Sn<sub>2</sub>TeSe [P4/mmm]
functional: r2SCAN meta-GGA
density: 6.186 g/cm³
mean distance to the nearest neighbour: 3.098 Å
mean distance from Te to its 6 nearest neighbours: 3.100 Å
mean distance from Se to its 6 nearest neighbours: 3.100 Å

Y<sub>4</sub>RhAl [F-43m], Tl-on-Al substitution (Tl<sub>Al</sub>), 1/4 substitution
functional: DFT (PBEsol)
substitution energy: -0.08 eV

SbSeCl, I substituting for Cl in a sheet, 1 in 12
functional: DFT (PBEsol)
remark: doubtful
ionization energy: 5.76 eV

ZrNbRu<sub>2</sub>(110) [Fm-3m], film thickness 6.7 Å
functional: r2SCAN meta-GGA
mean distance to the nearest neighbour: 2.701 Å
distance between the film's outermost nuclei: 4.857 Å
shortest distance between two atoms: 2.622 Å

CsRbTe [P4/nmm]
functional: vdW-DF3-opt2
calculated widest gap near the Fermi level: 1.674 eV
calculated gap between filled and empty levels: 1.674 eV

RbKC<sub>2</sub>O<sub>2</sub> [Cmcm]
functional: r2SCAN meta-GGA
calculated band gap: 2.81 eV

MgIn<sub>2</sub>VO<sub>6</sub> [R3], neutral vacant Mg site (Va<sub>Mg</sub>), relative to the pure elements, supercell of 40 atoms
functional: N12
remark: doubtful: it includes the strain energy of another functional's geometry
formation energy: 4.20 eV

Li<sub>2</sub>In<sub>2</sub>SiS<sub>6</sub> [Cc], neutral In-on-Li antisite defect (In<sub>Li</sub>) (site 2 of 2), 44 atoms per supercell
functional: HSE06 hybrid DFT
calculated widest gap near the Fermi level: 1.643 eV
calculated gap between filled and empty levels: 1.643 eV
observed: undoped Li2In2SiS6 (Cc): band gap 3.61 eV

M-type lutetium tantalate, La-on-Lu substitution (La<sub>Lu</sub>), 1/4 substitution
functional: HSE06 hybrid DFT
lattice constant a: 7.005 Å
lattice constant b: 11.02 Å
lattice constant c: 5.062 Å
mean distance from the doped site to its 8 nearest neighbours: 2.450 Å
change in volume per atom: 3.710 %

Al<sub>5</sub>BN<sub>3</sub>As<sub>3</sub> [P3m1]
functional: DFT (PBEsol)
density of states within about 0.4 eV of the Fermi level: 0.146 states/eV per atom

CaZr<sub>2</sub>Zn<sub>6</sub> [P6/mmm], neutral vacant Zr site (Va<sub>Zr</sub>), 27 atoms per supercell
functional: r2SCAN meta-GGA
density of states within about 0.4 eV of the Fermi level: 0.652 states/eV per atom

AgAl<sub>7</sub> [R-3m], In-on-Al substitution (In<sub>Al</sub>) (site 1 of 4), 1/28 substitution
functional: vdW-DF2
remark: doubtful: it includes the strain energy of another functional's geometry
substitution energy: 1.21 eV